Simulation summary

* monoclinic ordered Cd0.75Zn0.25Te0.25S0.25Se0.5 in Pm, no. 6, 3/3 superlattice: DFT (PBEsol) (remark: doubtful: the cells may differ in a second way, such as a distortion that only some of them made, so their differences needn't come from the stated change) mh* (harmonic average over directions) 0.222 m_0
* monoclinic TaMoAs2 in P21/m, no. 11: TPSS average DOS within approximately ±0.4 eV of the Fermi level 0.550 states/eV per atom
* ordered GaTe0.5Se0.5, free-standing 2D crystal, bilayer, parallel stacking, Te over Se: PBE+D3(BJ) binding energy per unit area between the two layers 0.192 J/m²
* rhombohedral Mg3Zn3S4Se2 in R3, no. 146, 1/1 superlattice: PW91 calculated band gap Eg 2.2 eV
* monoclinic ordered Hf0.5Zr0.5Cl4 in P2, no. 3, 1/1 superlattice: PBE+D3(BJ) (remark: doubtful) average electron effective mass 6.63 m_0
* tetragonal Cu2TlInS4 in I-4, no. 82: DFT (PBE) density 5.311 g/cm^3, average nearest-neighbor distance 2.388 Å, lattice parameter along the a axis 5.630 Å, length of lattice vector c 11.33 Å, average distance d_avg from S to the 4 nearest atoms 2.450 Å
* WSe2, sheet, two layers, turned 180°, Se over a hollow: r2SCAN+rVV10 valence band maximum below the vacuum level 5.2 eV
* BiSbSe3, free-standing 2D crystal, bilayer, parallel stacking, Se over Sb: HSE06 hybrid DFT calculated band gap Eg 0.9 eV
* hexagonal Ta4Nb2C3N3 in P-62m, no. 189, 1/1 superlattice: DFT (PBEsol) average DOS within approximately ±0.4 eV of the Fermi level 0.490 states/eV per atom
* cubic SrZrO3 in Pm-3m: r2SCAN meta-GGA (remark: doubtful) mh* (harmonic average over directions) 1.278 m_0
* orthorhombic AgNi2Sn in Pmm2, no. 25: DFT (PBEsol) average DOS within approximately ±0.4 eV of the Fermi level 0.650 states/eV per atom
* triclinic HfZrCoP in P-1, no. 2, 2/2 superlattice: DFT (PBEsol) calculated band gap Eg 0.0 eV